[r2SCAN] 2H-Si0.5Ge0.5, As substituting for Ge, 25% As substitution (remark: doubtful): net μ_spin per cell = 0.106 μ_B, largest atomic spin magnetic moment = 0.020 μ_B
[PBEsol] CoFe (Imma): magnetic moment = 2.18 μ_B/atom [experiment: CoFe (CsCl type (B2), Pm-3m): saturation moment per atom 2.35 μB (atomically ordered)]
[PBEsol] SnSi3Ge4 (R3m), neutral Ge vacancy (site 2 of 4), 32-atom cell: mean radial displacement of the defect's first coordination shell (positive outward) = -0.320 Å, largest displacement of a host atom = 0.697 Å
[HSE06@PBE] Pb2ZrHfO6 (I4/m): calculated band gap = 3.14 eV